DFT results

Crystal & Space group & System & Theory & Remark & Magnetic moment [μB per atom] & lab value \\
\hline
Fe3Pd3Pt2 & Pmmm & on the lattice of Fe3Pd3Ni2 & PBEsol & - & 1.25 & - \\
SrCuO2 & Cmcm & -1% uniaxial strain along [010] & PBEsol & - & 0.02 & - \\
Co3AgCu4 & Cm & +1.12% shear strain between [100] and [010] & r²SCAN & - & 0.68 & - \\
Ni5AgCo & R3m & - & PBEsol & - & 0.64 & - \\
CuS2C2O6F6 & P-1 & -1% uniaxial strain along [010] & HLE16 & - & 0.06 & - \\
SnErO & P4/nmm & - & HSE06 & - & 1.01 & - \\
CrPt4Zn & P4/mmm & - & SOGGA11 & not the ground state & 0.06 & - \\
MnSe2 & R-3m & - & r2SCAN+rVV10 & - & 1.01 & MnSe2 (P-3m1): saturation moment per atom = 1.3 μB (monolayer, film, approximate, MBE-grown on GaSe-seeded GaAs) \\
IrPtCo8 & P3m1 & - & r²SCAN & - & 1.50 & - \\
Ni2CoTi & P4/mmm & - & LAK & doubtful & 0.22 & - \\
AlGa2Co6 & C2/m & - & r²SCAN & - & 1.06 & - \\
Pt2CoFe3 & P2/m & - & r²SCAN & - & 1.92 & - \\
Ti4RhCo3 & P4/mmm & - & PBEsol & - & 0.18 & - \\
PtU2C2 & I4/mmm & - & HISS & - & 0.78 & - \\
hexagonal NiCsF3 & P63/mmc & spins ferromagnetic & PBEsol+SOC & - & 0.40 & NiCsF3 (phase not stated): saturation moment per atom = 0.12 μB (4.2 K, not the form ordering near 2.7 K) \\
Al2Rh3Fe & P4/mmm & -2.4% biaxial strain in the (001) plane, other dimensions held & PBEsol & - & 0.66 & - \\
Ni6Mn & C2/m & - & HISS & - & 1.31 & - \\
AmOBr & - & sheet, +0.75% biaxial strain in its plane & TM & - & 2.00 & - \\
AgCu2MnSe4 & Ama2 & - & r²SCAN & - & 0.28 & - \\
CuUKS3 & Cmcm & +1.5% uniaxial strain along [001] & HSE06 & - & 0.33 & - \\
CrTiSb & Pnma & - & HSE06 & doubtful & 0.00 & - \\
AgErTe2 & P-421m & - & r²SCAN & - & 0.75 & - \\
Co & P4132 & -4.5% biaxial strain in the (110) plane, other dimensions held & HSE06 & - & 1.86 & unstrained Co (P63/mmc): saturation moment per atom = 1.72 μB (bulk) \\
MoCs2I3Br3 & P-3m1 & -1% biaxial strain in the (0001) plane & PBEsol & - & 0.22 & - \\
RuLa2LiO6 & P21/c & +2.4% biaxial strain in the (001) plane & TM & - & 0.30 & - \\
Cr3Ru & Cmcm & - & r²SCAN & doubtful & 0.47 & - \\
V2SnS5Te & P3m1 & on the lattice of SnMo2S5Te & MS2 & - & 0.22 & - \\
AlFeLa2O6 & C2/m & +3% biaxial strain in the (001) plane & optB88-vdW & - & 0.50 & - \\
PdCo3 & P-6m2 & on the lattice of Co3Ni & PBEsol & - & 1.26 & - \\
SrRuFeO6 & P-31m & - & revTPSS & not the ground state & 0.32 & - \\
Pd4NiPt5 & P4/mmm & on the lattice of Pt5NiCu4 & PBEsol & - & 0.04 & - \\
Pt7Mn & Cmmm & +1.5% biaxial strain in the (001) plane, other dimensions held & r²SCAN & - & 0.66 & - \\